Formula, Space group, System, Theory, Remark, Result
Sc3RhPd2Ga3, "P-62m, No. 189", "neutral interstitial H, 27-atom cell", SG4, -, DOS within ~0.4 eV of EF 0.632 states/eV per atom
CaMg4Rh, Pmma, "neutral O interstitial, 48-atom cell", rMS-RPBEl, -, DOS within ~0.4 eV of EF 0.500 states/eV per atom
MgTiNi4, F-43m, -, TASK, -, DOS within ~0.4 eV of EF 0.774 states/eV per atom
ZrNbSi, "Pnma, No. 62", -, DFT-PBEsol, -, DOS within ~0.4 eV of EF 0.592 states/eV per atom
Y5N, "R-3m, No. 166", -, DFT-HSE06, -, DOS within ~0.4 eV of EF 0.890 states/eV per atom
Hf3S5Te, "P3m1, No. 156", "substitutional Se impurity at the Te site, 1 in 4", HSE06+D3(BJ), doubtful, DOS within ~0.4 eV of EF 0.115 states/eV per atom
Sc2Ti2N3, "P-1, No. 2", "substitutional P impurity at the N site (next to 3 Sc and 3 Ti), 1 in 15", DFT-r2SCAN, -, DOS within ~0.4 eV of EF 0.396 states/eV per atom
Ba2Mg4GaSn3, "C222, No. 21", "substitutional Al impurity at the Mg site (site 2 of 3), 1 in 12", GAM, -, DOS within ~0.4 eV of EF 0.370 states/eV per atom
Mg2Sc2Ag3Zn, "P-4m2, No. 115", "neutral antisite Ag on the Sc sublattice, 32-atom cell", DFT-HSE06, -, DOS within ~0.4 eV of EF 0.433 states/eV per atom
Sn4S3Se2Te3, P3m1, -, OFR2, -, DOS within ~0.4 eV of EF 0.258 states/eV per atom
Sc2FeCo3, P63/mmc, -, DFT-HSE06, -, DOS within ~0.4 eV of EF 0.431 states/eV per atom; spin polarization near the Fermi level -23.65 %; maximum site-projected spin moment 2.945 μ_B
Co2Ni3Cu, "P-3m1, No. 164", -, DFT-r2SCAN, -, DOS within ~0.4 eV of EF 0.941 states/eV per atom; spin polarization near the Fermi level -69.89 %; maximum site-projected spin moment 1.978 μ_B
Pt3NiAl5, P3m1, "neutral Ni interstitial, 36-atom cell", DFT (LDA), -, DOS within ~0.4 eV of EF 0.535 states/eV per atom
KAgF3, "Pnma, No. 62", -, DFT-PBEsol, -, DOS within ~0.4 eV of EF 0.284 states/eV per atom
L12-ordered CrPt3, -, "substitutional As impurity at the Cr site, 1 in 8", DFT-r2SCAN, -, DOS within ~0.4 eV of EF 1.066 states/eV per atom; spin polarization near the Fermi level 48.02 %; total magnetic moment per cell 22.88 μ_B; maximum site-projected spin moment 3.241 μ_B
PdAu3Cu3Sn5, "Cm, No. 8", "neutral antisite Au on the Sn sublattice (site 2 of 5), 36-atom cell", r²SCAN+SOC, -, DOS within ~0.4 eV of EF 0.389 states/eV per atom
SrBiAs, "Cmcm, No. 63", "neutral antisite As on the Bi sublattice, 30-atom cell", HSEsol, "doubtful: the cells may differ in a second way, such as a distortion that only some of them made, so their differences needn't come from the stated change", DOS within ~0.4 eV of EF 0.296 states/eV per atom
La2Zn2In, "P4/mbm, No. 127", "neutral In vacancy defect, 30-atom cell", WC, -, DOS within ~0.4 eV of EF 0.864 states/eV per atom
Hf3Zr4N7, "R3, No. 146", "substitutional Se impurity at the N site (site 2 of 3), 1 in 14", SCAN, -, DOS within ~0.4 eV of EF 0.335 states/eV per atom
FeGa, "R-3m, No. 166", "substitutional Cd impurity at the Ga site (site 1 of 3), 1 in 13", N12, -, DOS within ~0.4 eV of EF 0.803 states/eV per atom; spin polarization near the Fermi level -38.22 %; total magnetic moment per cell 25.31 μ_B; maximum site-projected spin moment 2.190 μ_B
Ti2Co3Ge, "P63/mmc, No. 194", "substitutional Al impurity at the Ge site, 1 in 6", DFT-HSE06, -, DOS within ~0.4 eV of EF 0.616 states/eV per atom
Ba8Bi5Se, "I-4, No. 82", -, DFT (LDA), -, DOS within ~0.4 eV of EF 0.696 states/eV per atom
Fe3Co2Ni3, "P4mm, No. 99", -, DFT-PBEsol, -, DOS within ~0.4 eV of EF 1.146 states/eV per atom; spin polarization near the Fermi level -41.62 %; maximum site-projected spin moment 2.535 μ_B
ZrTi3PdAu, I4/mmm, -, DFT-PBEsol, -, DOS within ~0.4 eV of EF 0.890 states/eV per atom; ω_max(Γ) of the simulation cell 281.7 cm⁻¹; mixing energy relative to Zr4PdAu and Ti4PdAu in the P4/mmm structure 32.99 meV per atom
RuPtZnAl, F-43m, "neutral Al-on-Ru antisite, 32-atom cell", DFT-HSE06, -, DOS within ~0.4 eV of EF 0.166 states/eV per atom
Ba3InGaSn2, "Imm2, No. 44", -, DFT-PBEsol, -, DOS within ~0.4 eV of EF 0.472 states/eV per atom
B2 RuAl, "Pm-3m, No. 221", "substitutional Mg impurity at the Ru site, 1 in 32", TM, -, DOS within ~0.4 eV of EF 0.733 states/eV per atom
TiNi3Si4, "Pm, No. 6", "neutral Si vacancy defect (site 3 of 4), 32-atom cell", DFT-r2SCAN, -, DOS within ~0.4 eV of EF 0.533 states/eV per atom
W, -, "Zr at a substitutional site, 1 in 32", DFT-PBEsol, -, DOS within ~0.4 eV of EF 0.464 states/eV per atom
TiMoSiC3, "P3m1, No. 156", "neutral Mo vacancy defect (site 2 of 2), 48-atom cell", DFT-PBEsol, -, DOS within ~0.4 eV of EF 0.278 states/eV per atom
Ba3Nb2TiO9, "P-3m1, No. 164", "neutral Ba vacancy defect (site 1 of 2), 30-atom cell", r²SCAN+rVV10, -, DOS within ~0.4 eV of EF 0.181 states/eV per atom
HfTe3, "P21/m, No. 11", "substitutional Sn impurity at the Hf site, 8.33% Sn", rMS-RPBEl, -, DOS within ~0.4 eV of EF 0.368 states/eV per atom